PET-OMat-S (machine-learned potential) gives Mo6IrPt (Pm-3) a bulk modulus B$_0$ of 257 GPa.
DFT-PBEsol predicts that AlGaNP (P3m1) has a bulk modulus B$_0$ of 110 GPa.
SevenNet-l3i5 (machine-learned potential) gives ordered Hf$_{0.5}$Zr$_{0.5}$ (P$\bar{6}$m2) a bulk modulus B$_0$ of 98 GPa.
PET-OMat-S (machine-learned potential) gives B3BiAsSb (P3m1) a bulk modulus B$_0$ of 97 GPa.